Calculated properties

* Ba3PtAs4 [Immm, #71]: r²SCAN+rVV10 reflectance (450 nm) 37 %, reflectance (550 nm) 36 %, reflectance (633 nm) 33 %, reflectance (650 nm) 34 %
* Mg2NiRh2PdZn2 [P-4m2]: r²SCAN reflectance (450 nm) 53 %, reflectance (550 nm) 56 %, reflectance (633 nm) 59 %, reflectance (650 nm) 59 %
* Mg3RhAu2In3 [P-62m, #189]: r²SCAN reflectance (450 nm) 56 %, reflectance (550 nm) 54 %, reflectance (633 nm) 70 %, reflectance (650 nm) 71 %
* YFe3Co2 [P6/mmm]: r²SCAN reflectance (450 nm) 57 %, reflectance (550 nm) 56 %, reflectance (633 nm) 56 %, reflectance (650 nm) 57 %
* La6As3Se2S [C2/m, #12]: r²SCAN+rVV10 reflectance (450 nm) 28 %, reflectance (550 nm) 26 %, reflectance (633 nm) 17 %, reflectance (650 nm) 15 %
* Ba2Au5Zn5 [Amm2, #38]: r²SCAN reflectance (450 nm) 53 %, reflectance (550 nm) 60 %, reflectance (633 nm) 63 %, reflectance (650 nm) 64 %
* Ba2Ge3 [Cmcm, #63]: r²SCAN reflectance (450 nm) 42 %, reflectance (550 nm) 37 %, reflectance (633 nm) 35 %, reflectance (650 nm) 35 %
* CaMg6Ag4 [P-6m2, #187]: r²SCAN reflectance (450 nm) 73 %, reflectance (550 nm) 79 %, reflectance (633 nm) 85 %, reflectance (650 nm) 86 %